[hybrid DFT (HSE06)] sapphire (Al2O3), (Zr_Al–Mg_Al) defect complex, charge +1, spin 1/2, about C1 symmetry, nucleus: Zr with 6 O at 1.98 to 2.18 Å, part of the defect, 4.33 Å from the atom with the most spin (remark: the isotropic part lacks core polarization): b(⁹¹Zr) (axial hf coupling, A∥ = a + 2b) = -0.32 MHz
[r²SCAN+rVV10] amorphous Si2N2O with NH2, OH and NH surface densities of 1.7, 3.4 and 3.4 nm⁻², respectively, etch step (*N)(*O)2Si(NH2) + HF(g) → (*O)2SiF(NH2) + *NH (HF breaking the Si-N back bond), Si site with initial bond lengths Si-O 1.63, 1.64 Å and Si-N 1.71, 1.72 Å, breaking the 1.72 Å bond, 1.18 nm² cell (remark: its edge-sharing tetrahedra may be unusually reactive; one patch of a glass that a learned potential made; one site of one small amorphous model; the surface is metastable, as it has a lower form): d(Si–F) of the new bond in the product = 1.61 Å, d(N–H) of the new bond in the product = 1.01 Å
[r²SCAN+rVV10] β-Si3N4(0001) surface terminated with 6.0 OH and 6.0 NH per nm², band of the antisymmetric Si-N stretch of NH bonded to two Si (mixed with the bend of OH bonded to Si; one mode per cell) at the reacting site after the step O-H* + HfCl4 → O-HfCl3* + HCl, 1.5 nm² per periodic cell (remark: such values missed their lab check in r2SCAN+rVV10; the product may have lower forms): harmonic wavenumber = 951 1/cm
[r²SCAN ΔSCF] rhombohedral LaAlO3 (space group #167), aluminum-site vanadium, charge +2, atom: Al with 6 O at 1.87 to 1.98 Å, 3.8 Å from the defect (remark: such values missed their lab check, which had only other elements): Al 2p binding energy shift with respect to the pristine bulk = 0.27 eV, initial-state Al 2p binding-energy shift with respect to the pristine crystal = 0.30 eV, screening contribution to the Al 2p binding-energy shift with respect to the pristine crystal = -0.03 eV
[r²SCAN+rVV10] a shorted capacitor of wurtzite Zn0.67Mg0.33O (0001) between Ta(110) electrodes, 8 cation planes thick, ordered alloy with zigzag chains of the rarer cation, bcc Ta strained to fit the film, single domain, planes counted from the interface that the polarization points away from (remark: not checked against measurements; an interface reacted): local cation–anion polar displacement normal to the interface at cation plane 7 = 0.61 Å, local cation–anion polar displacement normal to the interface at cation plane 8 = 0.00 Å
[HSE06-D3(BJ)//r²SCAN+rVV10] Ge(100)(2×1) with two F atoms per dimer (one on each Ge), etch step (*Ge)2(*GeF)GeF + Br2(g) → (*Ge)2GeBrF + *GeBrF (Br2 breaking the Ge-Ge dimer bond), A_cell = 1.28 nm² (remark: its k-points omit Γ, so the gap may be too wide): calculated initial thin-slab band gap including surface states = 1.75 eV, slab valence band maximum (VBM) including surface states, relative to vacuum, before reaction = -7.59 eV, energy of the lowest unoccupied state of the initial slab, referenced to vacuum = -5.84 eV, calculated E_g of the thin slab with adsorbed products, surface states included = 1.73 eV
[r²SCAN+rVV10] unpassivated clean InAs(110) surface, reaction PH3(g) → PH2* + H* (dissociative adsorption; PH2 goes to the In atom and H to the As atom) at two bonded surface atoms (bare In and bare As), in-plane supercell area 1.57 nm²: zero-point vibrational energy (ZPVE) correction to the barrier height, measured from the adsorbed state = -0.11 eV, ZPE contribution to the saddle-point energy relative to the separated reactants = -0.05 eV, ΔE_ZPE of adsorption, prior to reaction = 0.06 eV, ΔZPE of reaction (separated reactants → product) = 0.01 eV
[PBEsol (partly with r²SCAN force constants) + T-matrix and Boltzmann transport] wurtzite ZnO, Pt_Zn defect, q = -1, spin 1/2, with off-center relaxation of Pt, defects at 1×10²⁶ m⁻³, phonon-electron scattering omitted (remark: the same calculation in r2SCAN missed its lab check on dopants that give free carriers; leaves out scattering by the defect's spin or reorientation): average phonon-defect relaxation rate 1/τ at 1.5 THz, mass mismatch only = 11 ns⁻¹, average phonon-defect relaxation rate 1/τ at 2 THz, mass mismatch only = 94 ns⁻¹, average phonon-defect relaxation rate 1/τ at 3 THz, mass mismatch only = 28 ns⁻¹, average phonon-defect relaxation rate 1/τ at 4 THz, mass mismatch only = 23 ns⁻¹
[DFT (r2SCAN)] ZrSi2 (space group #63), one Cl atom captured by the Zr monovacancy (remark: not checked against measurements): log₁₀ c_v for 50% Cl trapping at 100 °C (c_v in vacancies per host atom) = -31.0, log₁₀ c_v for 50% Cl trapping at 400 °C (c_v in vacancies per host atom) = -17.3, log₁₀ c_v for 50% Cl trapping at 800 °C (c_v in vacancies per host atom) = -11.0
[r²SCAN-D4//ωB97X-D3(BJ)] the gas-phase protolysis MoHCl3 + H2 → MoH2Cl2 + HCl (remark: the same calculation in ωB97M-V missed its lab check on transition metals' reaction enthalpies): ΔH_r(T = 298 K) = 140.6 kJ mol⁻¹
[hybrid DFT (HSE06)] BN (space group #216), H_i defect, total spin moment of 1 μB in the 0 charge state and 0 μB in the -1 charge state, with a metastable structure in the 0 charge state (remark: such values missed their lab check): reorganization energy in charge state 0, from the optimized geometry of charge state -1 = 1.80 eV, Huang–Rhys S of the final charge state 0 after a vertical transition at the geometry of charge state -1 = 16, effective phonon energy ħΩ in charge state 0, along the 0/-1 configuration coordinate = 108 meV, reorganization energy in charge state -1, from the optimized geometry of charge state 0 = 1.12 eV, Huang–Rhys S of the final charge state -1 after a vertical transition at the geometry of charge state 0 = 11, effective phonon energy ħΩ in charge state -1, along the 0/-1 configuration coordinate = 99 meV
[one-shot HSE06 on r²SCAN+rVV10 orbitals and geometries] freestanding HfO2 membrane with (101) faces and 8 cation layers, derived from the tetragonal P42/nmc polymorph, orientation given for a 3.6 × 3.6 × 5.2 Å bulk cell, top and bottom each with 4 × (O exchanged for 2 F) per 45 Å² (remark: this method missed its lab check; it may have no barrier to the lower form; only metastable; the k-mesh can miss a band edge): ionisation energy from the bulk band edge (face with the higher vacuum level) = 10.71 eV, ionization energy from the bulk VBM at the surface with the lower vacuum level = 10.66 eV
[DFT (r2SCAN)] amorphous Ga-Zn oxide (Ga:Zn = 1:2), Zn atom (bonded to 4 O; 3.98 Å from the defect) at an O vacancy holding two H (charge 0; as two H on metals; the missing O was bonded to 1 Ga and 3 Zn; nearest metals Ga at 1.7 Å, Zn at 2.2 Å, Zn at 2.4 Å, Zn at 2.5 Å and Zn at 3.3 Å) (remark: such values missed their lab check; a learned potential made the glass; includes a lasting rearrangement of the glass; the sign means little, as η is near 1): nuclear quadrupole coupling constant C_Q of ⁶⁷Zn = 12.2 MHz, quadrupolar asymmetry = 0.95
[hybrid DFT (HSE06)] hafnon (HfSiO4), Bi_Hf defect, charge 0, spin 1/2, about D2d symmetry, nucleus: O with 1 Si at 1.63 Å, 1 Hf at 2.20 Å and 1 Bi at 2.21 Å, 2.21 Å from the atom with the most spin, mean of 4 alike: ¹⁷O A-tensor eigenvalue of smallest magnitude = -47.6 MHz, principal component of A(¹⁷O) with the second-largest magnitude = -47.7 MHz, largest-magnitude principal value of the ¹⁷O hyperfine tensor = -97.7 MHz, core-polarization contribution to the ¹⁷O isotropic hyperfine coupling constant = 13.2 MHz
[hybrid DFT (HSE06)] interstitial Si near the interface of SiO2 on Si(001) (model 3), on the amorphous SiO2 side of interface 1 at 4.2 Å, 4 O neighbours in the +2 state and 3 O + 1 Si in the 0 state (remark: one site in one model; the defect moves or rebonds away from this site; this method missed its lab check): effective correlation energy U for defect charge q = +1 = 0.81 eV
[hybrid DFT (HSE06)] HfZrO4 (space group #7), (H_i–La_Zr) defect complex, polar orthorhombic phase, Hf and Zr in alternate (001) planes, charge +1, spin 1/2, about C1 symmetry, nucleus: O with 1 Zr at 2.13 Å, 2 Hf at 2.15 to 2.24 Å and 1 La at 2.46 Å, 4.68 Å from the atom with the most spin (remark: a lower, rearranged state exists): ¹⁷O A-tensor eigenvalue of smallest magnitude = -0.78 MHz, principal component of A(¹⁷O) with the second-largest magnitude = -0.79 MHz, largest-magnitude principal value of the ¹⁷O hyperfine tensor = -8.88 MHz, core-polarization contribution to the ¹⁷O isotropic hyperfine coupling constant = 2.24 MHz
[rev-vdW-DF2] step Al(C2H5)Cl* → AlCl* + C2H5* on the (001) surface of η2-CuAl (b < c < a) with Al/Cu termination (remark: this method missed its lab check): intrinsic activation energy of the surface step, from the adsorbed reactant = 0.61 eV
[rev-vdW-DF2] RhF6 adsorbed on Si-terminated MnP-type RhSi(011) (axes b < a < c) precovered with 3.8 N(CH3)2 per nm², slab cell with a surface area of 1.58 nm² (remark: the layer rearranges into a higher form than its reference, and a lower one may exist): total net Bader charge summed over the adsorbate atoms = -2.38 e, adsorption-induced work function change = 1.36 eV, highest harmonic vibrational frequency of the adsorbate = 585 1/cm
[r²SCAN+rVV10 with PBEsol's Born charges and ε∞] perovskite KTaO3 with 2 Na for K in 8 formula units, one quasi-random cell, stress-free, space group P4/mmm, pseudocubic axes a ≤ b ≤ c, single domain at 0 K and fixed strain (remark: this method missed its lab check; a very soft mode makes the permittivity uncertain along one axis; functionals disagree over twofold along one direction; its symmetry isn't settled; its force constants are noisier than usual; the soft mode is very sensitive to the pseudopotentials): lower bound on the mean static permittivity = 580, static k-value in the a direction = 364, static relative permittivity along the b axis = 364, lower bound on the static permittivity along c = 1200
[TASK on r²SCAN geometries] InAs (F-43m) with Zr on 3.12% of the In sites (5.6×10²⁰ cm⁻³), periodic array of neutral dopants, at the undoped r2SCAN+rVV10 lattice, site symmetry 222, no spin-orbit coupling (remark: not checked against measurements; another form is close in energy, and other methods may prefer it; dopant states pin the Fermi level, so the carrier count is an estimate): average minority-spin Zr d-level energy in the conduction band above the valence-band edge = 2.50 eV, onset of the minority-spin Zr d-derived conduction-band states above the VBM = 2.17 eV, E_top of the minority-spin Zr d conduction-band level − E_VBM = 3.02 eV, occupancy f of the Zr-d level in the CB (minority spin) = 0.0 %, Zr site projection of the spin-minority Zr d-derived conduction-band state = 40 %
[r²SCAN+rVV10] wurtzite ZnO with Be on 25% of the cation sites, (0001) film at 0% biaxial strain, one quasi-random Zn36Be12O48 cell, uniform polarization reversal through the layered hexagonal structure: average displacement of the anions with respect to the cations = 1.193 Å, effective charge of an anion over its travel = -1.99 e
[PBEsol ΔSCF on r²SCAN+rVV10 geometries] clean (101)-oriented anatase-type TiO2 surface, C atom (bonded to H, N and 2 C; one of 2 alike) of intact adsorbed SiH3(NiPr2), 0.86 nm⁻² coverage (remark: not checked against measurements): core-level C 1s binding-energy shift (relative to C bonded to H, N and 2 C in gaseous SiH3(NiPr2)) = -0.32 eV
[HSE06 on r²SCAN geometries] amorphous Ga-Zn mixed oxide with a molar Ga-to-Zn ratio of 1:1, O atom (bonded to 1 Ga and 3 Zn at 1.86 to 2.25 Å), undefected host, quenched structure no. 7 (remark: such values missed their lab check; a learned potential made the glass): oxygen-17 quadrupolar coupling C_Q = 2.43 MHz
[r²SCAN+rVV10] otherwise clean GaSb(110) surface, reaction SiH3* → SiH2* + H* (decomposition of an adsorbed fragment; the group's H moves to a surface Ga atom that is two bonds from its site, and its Si atom bonds to a surface Sb atom that is bonded to its site) at two bonded surface atoms (Ga-SiH3 and Sb-H), in-plane supercell area 1.58 nm²: d(H–Ga) at the TS (bond formed) = 1.62 Å, d(Si–Sb) at the TS (bond formed) = 2.94 Å, R(Si-H) in the transition-state geometry, bond broken = 2.25 Å, lower bound on the size of the imaginary frequency along the reaction coordinate at the TS = 410 1/cm
[r²SCAN on r²SCAN+rVV10 geometries] hydrogenated amorphous silicon, with 10% H (modelled as H12Si108), reaction Si-H + HCl → Si-Cl + H2 of one molecule with one Si-H bond, at one 1.49 Å bond picked as typical, with the attacked Si bonded to 2 H and 2 Si, and the leaving H to 1 Si (remark: the same calculation in r2SCAN+rVV10 missed its lab check on reaction energies; a learned potential made the glass; some cells of the glass have a lower form): ΔE_r (free gas + empty glass → reacted glass + free gaseous byproduct, < 0 if favorable) = 0.00 eV
[hybrid DFT (HSE06)] 4H-SiC, (Sc_Si–B_C) defect complex, most stable configuration of each charge state (remark: the pair may not be bound; its two charges lie on unlike sites or axes; not checked against measurements): CTL (-1/-2) referenced to the valence band edge, cell volume changed hydrostatically by -1.5% = 2.441 eV, CTL (-1/-2) referenced to the valence band edge, cell volume changed hydrostatically by +1.5% = 2.391 eV, Fermi level above E_V at which the stable charge state changes between -1 and -2, with -2% biaxial strain in the (001) plane = 2.616 eV, Fermi level above E_V at which the stable charge state changes between -1 and -2, with +2% biaxial strain in the (001) plane = 2.088 eV, defect level E(-1/-2) − E_v in the most stable orientation, uniaxially stressed along [100] to -1% strain = 2.427 eV, defect level E(-1/-2) − E_v in the most stable orientation, uniaxially stressed along [100] to +1% strain = 2.379 eV
[DFT (PBEsol)] amorphous InGaZnO4 with 6.9 OH per nm², band of the bend of OH bonded to Ga and In (one mode per cell) at the reacting site before the step O-H* + TiCl4 → O-TiCl3* + HCl, 1.2 nm² cell (remark: such values missed their lab check in r2SCAN+rVV10; one small patch, and a learned potential made the glass): harmonic wavenumber = 922 1/cm
[harmonic transition-state theory on RPBE//rev-vdW-DF2] the reaction CH2NCCH* → CHCN* + CH2* on Al/Cu-terminated θ-CuAl2(101): log10 of the forward rate constant in s⁻¹ at 200 °C = 3.8, log10 of the forward rate constant in s⁻¹ at 300 °C = 5.5, log10 of the forward rate constant in s⁻¹ at 400 °C = 6.8, log10 of the reverse rate constant in s⁻¹ at 300 °C, per site at unit coverages = -0.7, log10 of the reactive sticking coefficient at 300 °C = -0.1
[PBEsol ΔSCF on r²SCAN+rVV10 geometries] clean Rh(111) surface, surface Rh atom (bonded to 9 Rh, and to O of the adsorbate; 0.1 Å above the adsorbate-free surface's top heavy atom) beside intact adsorbed tBuOH, 1.01 nm⁻² coverage (remark: its lab check passed, but had no case like this): E_B(Rh 3d5/2) (E_F = 0, calibrated to one experimental line) = 306.99 eV, ΔE_B(Rh 3d5/2) relative to the substrate line = -0.23 eV
[HSE06 on r²SCAN geometries] amorphous In-Ga mixed oxide with a molar In-to-Ga ratio of 1:2, Ga atom (bonded to 4 O at 1.84 to 1.89 Å) (the lower in coupling of 2 such), undefected host, quenched structure no. 4 (remark: such values missed their lab check; a learned potential made the glass): gallium-71 quadrupolar coupling C_Q = -8.4 MHz
[r²SCAN+rVV10] clean (2 × 1) Si(001) surface, band of the wag of SnH2 bonded to Ge (one mode per cell) at the reacting site after the step SnH4(g) → SnH3* + H* (at neighbouring atoms of two dimers in one row (bare Si and bare Ge)), 2.4 nm² per periodic cell (remark: not checked against measurements; the product may have lower forms): surface-normal component of the infrared intensity per cell = 22 km/mol
[HSE06 on r²SCAN geometries] amorphous In-Ga mixed oxide with a molar In-to-Ga ratio of 3:1, O atom (bonded to 3 In at 2.07 to 2.14 Å) (the higher in coupling of 2 such), undefected host, quenched structure no. 5 (remark: such values missed their lab check; a learned potential made the glass): oxygen-17 quadrupolar coupling C_Q = 6.39 MHz